Within PBE0-D3(BJ)//ωB97X-D3(BJ), gaseous Mo(OAc)2⁻ (sextet, anion of: bis(acetato)molybdenum) (remark: the doublet is spin-contaminated, so the true gap may differ much; a ground state's spin is unsure) is found to have a relative electronic energy of the doublet (sextet = 0) of 0.72 eV.